Simulation summary

Mn1 O6 Sr2 W1 (P21/c), under biaxial strain of +2.4% in the (100) plane by hybrid DFT (HSE06) (remark: not the ground state) → calculated bandgap energy 2.8 eV
C4H9NO2Te (P-1) by r2SCAN+D3(BJ) → V/N 10 Å3/atom
Pt1 S2 Ta1 Te2 (P3m1) by rev-vdW-DF2 → V/N 23 Å3/atom
Po3AsP (P2/c), +2.25% biaxial strain in the (100) plane by rev-vdW-DF2 → V/N 30 Å3/atom
MgBeZn2O4 (I-42m) by MACE-MPA-0 (machine-learned potential) → V/N 11 Å3/atom
Co2 Lu2 Mg3 Y2 (C2/m), ordered, space group C2/m, 75% unlike pairs by hybrid DFT (HSE06) → calculated bandgap energy 0.0 eV
Rb2MnFeC6N6 (Fm-3m), +0.5% uniaxial strain along [111] by hybrid DFT (HSE06) → net magnetization 0.1 μB/atom
Ir1 Ta7 (Im-3m) by DFT (PBEsol) → electronic density of states near the Fermi level (within about 0.2 eV) 0.890 states/eV per atom, Hill shear modulus 59.09 GPa, Young's modulus (Voigt–Reuss–Hill average) 163.2 GPa, elastic tensor component C11 328.5 GPa, elastic tensor component C12 179.0 GPa, elastic tensor component C44 50.45 GPa
Ca3 Mn2 N4 (C2/m), ferromagnetic order by DFT (r2SCAN) → electronic density of states near the Fermi level (within about 0.4 eV) 0.447 states/eV per atom, degree of spin polarisation around EF 6.08 %, largest atomic spin magnetic moment 1.137 Bohr magnetons
Al2 Co1 Hf1 Ir2 Ti2 (P-4m2) by DFT (PBEsol) → calculated density 10.96 g/cm³, mean NN distance 2.633 Å, a-axis length 4.067 Å, lattice parameter c 7.068 Å, average distance from the Hf site to its 8 nearest neighbors 2.823 Å
Cu1 Mg1 Rh1 Zn1 (Pmmm) by SevenNet-l3i5 (machine-learned potential) → enthalpy of formation -0.3 eV/atom
Co2 Ti1 Zr1 (Fm-3m), under biaxial strain of -0.8% in the (111) plane by DFT (LDA) → net magnetization 0.0 μB/atom